Computed values

| Crystal | Symmetry | Case | Method | (10-10) out-of-plane strain [%] |
|---|---|---|---|---|
| rhombohedral Sc2TeS | R3m, No. 160 | biaxially strained by +1% in the (10-10) plane | DFT-r2SCAN | -0.657 |
| rhombohedral Sn5STe4 | R-3m, No. 166 | biaxially strained by +1% in the (10-10) plane | DFT-r2SCAN | -0.822 |